Simulation summary

When Ni incorporated on the Al sublattice in wurtzite AlN (charge -1, spin 1, about Cs symmetry, nucleus: Al with 4 N at 1.84 to 1.91 Å, 3.09 Å from the atom with the most spin, mean of 2 alike) is calculated with HSE06 hybrid DFT (remark: the isotropic part lacks core polarization), the isotropic ²⁷Al hyperfine coupling a is 5.32 MHz and the axial ²⁷Al hyperfine coupling b (A∥ = a + 2b) is 0.70 MHz.